Computed values

[r2SCAN] tetragonal Mn-Ni-Al compound Mn3Ni4Al (space group I4/mmm): plasma frequency = 5.89 eV, rms Fermi velocity = 6.19 ×10⁵ m/s, resistivity times mean free path = 10.2 ×10⁻¹⁶ Ω m², lowest plasma frequency = 5.57 eV, highest plasma frequency = 6.48 eV, resistivity times mean free path along best axis = 7.06 ×10⁻¹⁶ Ω m²
[r²SCAN+rVV10] FrVS3 (space group P-1): distance to the next valence band of its spin = 0.25 eV
[HSE06] rhombohedral cesium indium aluminum bromide (CsInAl2Br8) (space group R-3): calculated band gap = 4.40 eV
[r2SCAN] YZr2Zn (space group P4mm): site moments (Y) = 0.15 μB
[r2SCAN] orthorhombic B3InO6 (space group Ibam): electrons per atom (filled shells, O 2p) = 4.9, band centre from the valence band top (filled shells, O 2p) = -3.58 eV
[r2SCAN] tetragonal strontium gold indium germanide (Sr2Au3InGe4) (space group P-4m2): permittivity at 633 nm (ε1) = 2.0, permittivity at 633 nm (ε2) = 18
[r²SCAN+U+rVV10] triclinic Cl7FeTe (space group P1): magnetic moment = 0.00 μB per atom
[r²SCAN+rVV10] C19H15NO5 (space group P-1): hole mass (at 25° from [111]) = 12 m_e, hole mass (at 5° from [10−1]) = 18 m_e